Computed values

- Mg2GeS4 (space group Pnma): DFT-r2SCAN volume per atom 20.6 Å3/atom
- 1L-ZrSe2 supported on TiS2: r2SCAN+rVV10 with HSE06 band edges (remark: this method failed a lab check: a barrier's change between two contacts, against spectra) electron Schottky barrier 0.903 eV, hole Schottky barrier 0.139 eV
- TiN(100) on top of IrO2(110): r2SCAN+rVV10 ideal work of separation 2.54 J/m², minimum interfacial distance 1.89 Å, Φ(TiN) − Φ(IrO2) -3.23 eV
- SrTiO3(100) on top of Ge(100): r2SCAN+rVV10 with HSE06 band edges barrier height for holes going from SrTiO3 to Ge -3.10 eV, barrier height for electrons going from Ge to SrTiO3 -0.438 eV
- P-3m1 SnS2(0001) on P63/mmc MoSe2(0001): r2SCAN+rVV10 ideal work of separation 0.261 J/m², minimum interfacial distance 3.51 Å, potential step due to the interface dipole 0.289 eV
- HoRh(110) on top of hexagonal Si3N4(10-10): r2SCAN+rVV10 minimum interfacial distance 2.20 Å, potential step due to the interface dipole -1.55 eV
- Co(0001) on an Y2O3(110) (bixbyite structure) substrate: r2SCAN+rVV10 with HSE06 band edges electron Schottky barrier 2.33 eV
- LaYO3(100) on top of Ba2ZrO4(001): r2SCAN+rVV10 with HSE06 band edges barrier height for holes going from LaYO3 to Ba2ZrO4 -0.166 eV, barrier height for electrons going from Ba2ZrO4 to LaYO3 1.58 eV
- PbClF(001) on top of Sb2S3(100): r2SCAN+rVV10 with HSE06 band edges barrier height for holes going from PbClF to Sb2S3 -2.36 eV, barrier height for electrons going from Sb2S3 to PbClF 0.146 eV
- CaCl2(010) on top of hexagonal BN(0001): r2SCAN+rVV10 with HSE06 band edges barrier height for holes going from CaCl2 to BN -2.04 eV, barrier height for electrons going from BN to CaCl2 -0.511 eV
- Fm-3m Ag(111) on R-3m Ba3Nb2O8(0001), fit 2: r2SCAN+rVV10 (remark: this method failed a lab check: work of separation) ideal work of separation 0.422 J/m²
- AlP(110) on top of Li2S(110): r2SCAN+rVV10 ideal work of separation 1.52 J/m², minimum interfacial distance 2.37 Å, potential step due to the interface dipole 1.73 eV
- Fd-3m LaNi2(111) on Fd-3m Si(111): r2SCAN+rVV10 with HSE06 band edges (remark: this method failed a lab check: a barrier's change between two metals on one substrate) electron Schottky barrier 0.576 eV, hole Schottky barrier 0.540 eV
- In0.5Al0.125Ga0.375As/InP0.875As0.125 heterojunction on InP(001): HSE06 + SOC barrier height for electrons going from In0.5Al0.125Ga0.375As to InP0.875As0.125 0.123 eV, barrier height for holes going from In0.5Al0.125Ga0.375As to InP0.875As0.125 0.286 eV, calculated band gap Eg of In0.5Al0.125Ga0.375As 0.825 eV, calculated band gap Eg of InP0.875As0.125 1.23 eV
- Ga3Ti3HfLu2N3 (space group Cm): DFT-r2SCAN crystal density 8.75 g/cm3, energy relative to the most stable decomposition products 37 meV per atom, cohesion energy 5.64 eV per atom, DOS at EF 0.41 per eV per atom
- MgO(100) on top of BaSe(100): r2SCAN+rVV10 ideal work of separation 0.428 J/m², minimum interfacial distance 2.90 Å, potential step due to the interface dipole -0.0825 eV